HSE06 run on SrRhAs (space group P63/mmc) finished: heat of formation = -0.92 eV/atom
r²SCAN run on C1 Ga1 Hf1 Ti1 (space group P-3m1) finished: heat of formation = -0.85 eV/atom
r²SCAN run on Br2 Cl4 Cs2 Th1 (space group C2/m) finished: heat of formation = -2.41 eV/atom
SevenNet-0 (machine-learned potential) run on As1 F6 O2 Pt1 (space group Cmmm) (remark: doubtful: it includes the strain energy of another functional's geometry) finished: heat of formation = -1.04 eV/atom